Simulation summary

crystal, space group, method, lattice constant a [Å], lattice constant c [Å], experiment
chromium germanium carbide MAX phase, "P6_3/mmc, #194", HSE, 3.025, 12.441, "a = 2.954, c = 12.08 Å (MAX phase)"